First-principles data

a single Ag adatom on monolayer h-BN
functional: transition-state theory on rev-vdW-DF2
remark: the same calculation in r2SCAN+rVV10 missed its lab check on barriers; the search for paths was incomplete; the saddle is unconfirmed; the prefactor is assumed, and may be tenfold off; only a scale, as the barrier is under 3 kT
rate per path of hopping in the easiest direction (25 °C): 5.5e+12 s⁻¹
rate per path of hopping in the easiest direction (100 °C): 7.1e+12 s⁻¹
rate per path of hopping in the easiest direction (250 °C): 1e+13 s⁻¹
rate per path of hopping in the easiest direction (400 °C): 1.3e+13 s⁻¹

one Au adatom on the Pt(111) surface biaxially compressed by 1.5%
functional: transition-state theory on RPBE with r²SCAN+rVV10's prefactor
remark: not checked against measurements; only a scale, as the barrier is under 3 kT
rate per path of hopping in the easiest direction (400 °C): 1.1e+11 s⁻¹

a single Re adatom on Ni(100)
functional: transition-state theory on RPBE
remark: the same calculation in r2SCAN+rVV10 missed its lab check on barriers; the adatom is metastable, as it's lower once it enters or rearranges the surface
rate per path of hopping in the easiest direction (25 °C): 1.1e-07 s⁻¹
rate per path of hopping in the easiest direction (100 °C): 0.00096 s⁻¹
rate per path of hopping in the easiest direction (250 °C): 29 s⁻¹
rate per path of hopping in the easiest direction (400 °C): 8900 s⁻¹

N adatom on Ir(110)
functional: transition-state theory on r²SCAN+rVV10 with PBEsol's prefactor
remark: this method missed its lab check on barriers; the program warned about an electronic state; the slab's magnetism may be an artefact
rate per path of hopping in the easiest direction (25 °C): 8.3e-06 s⁻¹
rate per path of hopping in the easiest direction (100 °C): 0.040 s⁻¹
rate per path of hopping in the easiest direction (250 °C): 630 s⁻¹
rate per path of hopping in the easiest direction (400 °C): 130000 s⁻¹

Mn adatom on Al(100)
functional: transition-state theory on r²SCAN+rVV10
remark: this method missed its lab check on barriers
rate per path of hopping in the easiest direction (25 °C): 0.68 s⁻¹
rate per path of hopping in the easiest direction (100 °C): 270 s⁻¹
rate per path of hopping in the easiest direction (250 °C): 250000 s⁻¹
rate per path of hopping in the easiest direction (400 °C): 1.1e+07 s⁻¹

Os adatom on Cu(111)
functional: transition-state theory on PBEsol with r²SCAN+rVV10's prefactor
remark: the same calculation in r2SCAN+rVV10 missed its lab check on barriers; only a scale, as the barrier is under 3 kT
rate per path of hopping in the easiest direction (25 °C): 1.9e+11 s⁻¹
rate per path of hopping in the easiest direction (100 °C): 2.9e+11 s⁻¹
rate per path of hopping in the easiest direction (250 °C): 4.5e+11 s⁻¹
rate per path of hopping in the easiest direction (400 °C): 5.8e+11 s⁻¹

a single Ni adatom on monolayer WS2 under 3% of biaxial tension
functional: transition-state theory on rev-vdW-DF2 with r²SCAN+rVV10's prefactor
remark: the same calculation in r2SCAN+rVV10 missed its lab check on barriers
rate per path of hopping in the easiest direction (25 °C): 0.13 s⁻¹
rate per path of hopping in the easiest direction (100 °C): 70 s⁻¹
rate per path of hopping in the easiest direction (250 °C): 90000 s⁻¹
rate per path of hopping in the easiest direction (400 °C): 4.7e+06 s⁻¹

Cr adatom on Pd(111)
functional: transition-state theory on RPBE with PBEsol's prefactor
remark: the same calculation in r2SCAN+rVV10 missed its lab check on barriers; the slab's magnetism may be an artefact; only a scale, as the barrier is under 3 kT
rate per path of hopping in the easiest direction (25 °C): 1.4e+11 s⁻¹
rate per path of hopping in the easiest direction (100 °C): 2.5e+11 s⁻¹
rate per path of hopping in the easiest direction (250 °C): 4.7e+11 s⁻¹
rate per path of hopping in the easiest direction (400 °C): 6.7e+11 s⁻¹

P adatom on Hf(0001)
functional: transition-state theory on PBEsol
remark: the same calculation in r2SCAN+rVV10 missed its lab check on barriers; only a scale, as the barrier is under 3 kT
rate per path of hopping in the easiest direction (250 °C): 4.2e+11 s⁻¹
rate per path of hopping in the easiest direction (400 °C): 7.2e+11 s⁻¹

one Au adatom on the Rh(111) surface biaxially compressed by 3%
functional: transition-state theory on RPBE with PBEsol's prefactor
remark: not checked against measurements
rate per path of hopping in the easiest direction (25 °C): 2.6e+10 s⁻¹
rate per path of hopping in the easiest direction (100 °C): 5.5e+10 s⁻¹

lone Mn adatom on biaxially stretched graphene (1.5% tensile strain)
functional: transition-state theory on PBEsol with r²SCAN+rVV10's prefactor
remark: the same calculation in r2SCAN+rVV10 missed its lab check on barriers; a closer site of lower spin may have been missed
rate per path of hopping in the easiest direction (25 °C): 3.2e+10 s⁻¹
rate per path of hopping in the easiest direction (100 °C): 8.2e+10 s⁻¹

single W adatom on a pseudomorphic Cu overlayer two atomic layers thick on W(110)
functional: transition-state theory on PBEsol
remark: not checked against measurements; the adatom is metastable, as it's lower once it enters or rearranges the surface; the adatom is partly embedded, or the surface buckles under it; probably depends on the cell's size; functionals disagree on its spin; the added element's arrangement is assumed; the prefactor is assumed, and may be tenfold off
rate per path of hopping in the easiest direction (25 °C): 32000 s⁻¹
rate per path of hopping in the easiest direction (100 °C): 1.9e+06 s⁻¹
rate per path of hopping in the easiest direction (250 °C): 2.1e+08 s⁻¹
rate per path of hopping in the easiest direction (400 °C): 3e+09 s⁻¹